Computed values

Calculations on Li3Ni2RuO6 (space group Fddd) with r2SCAN+U yield a formation energy of -1.67 eV per atom.
Calculations on Au2BaGeS4 (space group Pban, orthorhombic) with r2SCAN meta-GGA yield a formation energy of -0.85 eV per atom.
With r2SCAN meta-GGA, we obtain for Sb2O5 (space group C2/c, monoclinic) a formation energy of -1.42 eV per atom. When it is measured, the formation enthalpy is -232 kcal/mol, or -1.44 eV/atom (298 K).
With r2SCAN meta-GGA, we obtain for Sc3GdO6 (space group Pnma, orthorhombic) a formation energy of -3.78 eV per atom.
Calculations on SrTa3O4 (space group Ama2) with r2SCAN meta-GGA yield a formation energy of -2.49 eV per atom.
With r2SCAN meta-GGA, we obtain for Cu5ScO4 (space group P-3m1) a formation energy of -1.27 eV per atom.
With r2SCAN+rVV10, we obtain for VAs (space group P63/mmc, hexagonal) a formation energy of -0.67 eV per atom.
Calculations on MoIn2O6 (space group C2/c, monoclinic) with r2SCAN meta-GGA yield a formation energy of -1.94 eV per atom.
With r2SCAN+U, we obtain for MnLa2SrO6 (space group Cc, monoclinic) a formation energy of -3.10 eV per atom.
Calculations on CdLiNaSiSe4 (space group Pc, monoclinic) with r2SCAN+rVV10 yield a formation energy of -0.94 eV per atom.
With r2SCAN meta-GGA, we obtain for FeTi3C4 (space group Cmmm, orthorhombic) a formation energy of -0.51 eV per atom.
With r2SCAN+rVV10, we obtain for ThLaN (space group P4/nmm, tetragonal) a formation energy of -1.12 eV per atom.